{"compound": "orthorhombic CrBAsO", "space_group": "Pmc2_1", "method": "r²SCAN", "bulk modulus [GPa]": 124}
{"compound": "CaScPd", "space_group": "P4/nmm", "method": "r²SCAN", "bulk modulus [GPa]": 49}